DFT results

[r2SCAN meta-GGA] Bi2MnGeS6 (R3): elastic constant (C15) = 2.7 GPa
[r²SCAN+rVV10] cubic Cs3 F1 O4 Te1 (P-43m, #215): volume = 25.4 Å³/atom
[r2SCAN meta-GGA] monoclinic LiMg2ScSe4 (lithium magnesium scandium selenide) (P2/m, #10): hole mass (at 8° from the normal to the bc plane) = 0.66 m_e, hole mass (along b) = 0.86 m_e, hole mass (at 8° from c) = 0.90 m_e
[r2SCAN meta-GGA] tetragonal W-Pd-Cu compound WPd14Cu (P4/mmm, #123): states at the Fermi level per eV per atom of its element (W 5d) = 0.77, states at the Fermi level per eV per atom of its element (Pd 4d) = 0.77, states at the Fermi level per eV per atom of its element (Cu 3d) = 0.20
[r2SCAN meta-GGA] rhombohedral Sc2BiSe (scandium bismuth selenide) (R3m, #160): resistivity times mean free path along worst axis = 48.0 ×10⁻¹⁶ Ω m²
[r2SCAN meta-GGA] monoclinic Na3BiSc2Se6 (sodium bismuth scandium selenide) (C2/m, #12): electron density of states mass = 1.8 m_e, effective density of conduction states at 300 K = 6.2e+19 per cm³, distance to the next conduction band = 0.04 eV, hole mass = 1.2 m_e, hole density of states mass = 5.8 m_e, effective density of valence states at 300 K = 3.5e+20 per cm³
[r2SCAN meta-GGA] orthorhombic Ta-Nb-Pt compound Ta5Nb6Pt (Immm, #71): states at the Fermi level per eV per atom of its element (Ta 5d) = 0.83, states at the Fermi level per eV per atom of its element (Nb 4d) = 0.83, states at the Fermi level per eV per atom of its element (Pt 5d) = 0.19
[r²SCAN shifted to the HSE06 gap] orthorhombic Cu1 Ge1 Se3 Y1 (Cmcm, #63): refractive index at long wavelengths = 3.20, electronic permittivity = 10.3, refractive index at 589 nm = 3.81, birefringence at long wavelengths = 0.350, birefringence at 589 nm = 0.807, onset of direct absorption at 1 per μm = 1.57 eV
[r2SCAN meta-GGA] rhombohedral Zr-Ta-V compound Zr3TaV8 (R3m, #160): states at Fermi level with spin-orbit coupling = 1.50 per eV per atom, cohesive energy with spin-orbit coupling = 5.07 eV/atom
[r2SCAN meta-GGA] tetragonal La2Pt4AlGe3 (lanthanum platinum aluminum germanide) (P-4m2, #115): electrons per atom (filled shells, La 5d) = 2.1, band centre from the Fermi level (filled shells, La 5d) = -2.76 eV, electrons per atom (filled shells, La 4f) = 0.2, band centre from the Fermi level (filled shells, La 4f) = -2.24 eV, electrons per atom (filled shells, Pt 5d) = 9.0, band centre from the Fermi level (filled shells, Pt 5d) = -3.85 eV
[r²SCAN+U] orthorhombic Sr2Co2O5 (strontium cobalt oxide) (Ima2, #46): mean Bader basin volume (Sr) = 15.7 Å³, mean Bader basin volume (Co) = 9.4 Å³, mean Bader basin volume (O) = 13.6 Å³
[r²SCAN+rVV10] monoclinic PbC10N2H8Br2 (C2/m, #12): gap slope with pressure = -148 meV/GPa, calculated gap slope with log volume = 2.11 eV, calculated least direct gap slope with log volume = 1.59 eV, hydrostatic bulk modulus = 14.2 GPa